Computed values

Within r²SCAN, RbLiSiF6 in P63mc is found to have an average volume per atom of 13.7 Å^3/atom.

K2Zn2O3 in P21/c was studied in r²SCAN+rVV10, where its net magnetic moment μ equals 0.00 μB/atom.

Within r²SCAN, CaPd2Al2 in I4/mmm is found to have a net magnetic moment μ of 0.00 μB/atom.

Within r²SCAN+rVV10, KTh2Sb4Te2 in I4/mmm is found to have a crystal density of 7.13 g/cc, a decomposition energy (negative if stable) of 12 meV/atom, a cohesion energy of 4.31 eV atom⁻¹ and a density of states at the Fermi level of 0.20 per eV per atom.

Na2Zr5Se8 in C2/m was studied in r²SCAN, where its net magnetic moment μ equals 0.00 μB/atom.

Within r²SCAN+rVV10, Re3SnSbAs5 in Fmm2 is found to have an E_form of -0.10 eV atom⁻¹.

Zr3P in I-4 was studied in r²SCAN, from the Fermi surface, where its direction-averaged plasma frequency equals 1.43 eV.

Within r²SCAN+rVV10, Li2CdSe2 in P-4m2 is found to have an average volume per atom of 21.9 Å^3/atom.

Ge2As2Te5 in P-3m1 was studied in optB86b-vdW, where its E_form equals -0.04 eV atom⁻¹.

MnAs2 in I212121 was studied in r²SCAN+rVV10, where its crystal density equals 5.24 g/cc, its decomposition energy (negative if stable) equals 169 meV/atom and its cohesion energy equals 3.33 eV atom⁻¹.

HF in Cmc21 was studied in HSE, where its theoretical bandgap equals 10.42 eV.

antimony thiophosphate in C2 was studied in r²SCAN+D4, where its E_form equals -0.25 eV atom⁻¹.

Hf4Ti2C in P-3m1 was studied in r²SCAN, where its E_form equals -0.28 eV atom⁻¹.

Within GGA-PBEsol, CaGaSn in P63/mmc is found to have a net magnetic moment μ of 0.00 μB/atom.

RbK4BH4 in P-4m2 was studied in GGA-PBEsol, where its average volume per atom equals 36.6 Å^3/atom.

Ni3HgN in Pm-3m was studied in PBEsol, at 300 K with vibrations, where its finite-temperature volume V at 300 K (DFT-PBEsol, vibrations included) equals 11.23 Å^3/atom.